Simulation summary

| Crystal | Space group | Functional | Net magnetic moment [μB per atom] |
|---|---|---|---|
| HgTh2N2 | I4/mmm | GGA-PBE | 0.00 |
| Li2YAu4 | I4/mmm | GGA-PBE | 0.00 |
| Rb2PdC2 | P-3m1 | r²SCAN | 0.00 |
| Tl2SrCl4 | P4/mmm | r2SCAN+rVV10 | 0.00 |
| LiHS | Ama2 | r2SCAN+rVV10 | 0.00 |
| Li4Al3H3 | R-3m | r2SCAN+rVV10 | 0.00 |
| Cs2AgYCl6 | Fm-3m | GGA-PBEsol | 0.00 |
| CsTaWO6 | Cm | r²SCAN | 0.00 |
| LaIrP | P63/mmc | r²SCAN | 0.00 |
| Na2Sr3 | P63/mmc | r²SCAN | 0.00 |
| K3Cu3Sb2 | R-3m | r2SCAN+rVV10 | 0.00 |
| HfS2 | Fd-3m | r2SCAN+rVV10 | 0.00 |
| CsNaAg2Te2 | I4/mcm | r²SCAN | 0.00 |
| BaMg9Ge2 | P6/mmm | r²SCAN | 0.00 |
| SrNb2Se4 | Pmn21 | r2SCAN+rVV10 | 0.00 |
| CsInW2O8 | P-3 | r²SCAN | 0.00 |
| KNiP | I4/mmm | GGA-PBEsol | 0.00 |
| CsBeNbO4 | F-43m | r2SCAN+rVV10 | 0.00 |
| Cd(SCN)2 | C2/m | r²SCAN | 0.00 |
| Sc4Se4S | I4/m | GGA-PBEsol | 0.00 |
| Ti2O3S | Cm | r²SCAN | 0.00 |
| BaTiTeO6 | P312 | HSE | 0.00 |
| CsAg2PS4 | I222 | r2SCAN+rVV10 | 0.00 |
| Tl3CoF6 | R-3m | r2SCAN+U | 0.00 |
| LiMgVO4 | Cmcm | r²SCAN | 0.00 |
| CaHSeI | P3m1 | r2SCAN+rVV10 | 0.00 |
| CaBiTe2 | R-3m | r²SCAN | 0.00 |
| YBi2O4Cl | P4/mmm | r²SCAN | 0.00 |
| PbNb6Se8 | P-3 | r2SCAN+rVV10 | 0.00 |
| Mg3Zn2O5 | I4/mmm | r²SCAN | 0.00 |
| ZrSeS | P3m1 | r2SCAN+D4 | 0.00 |
| Ga3AlN4 | Pmm2 | HSE | 0.00 |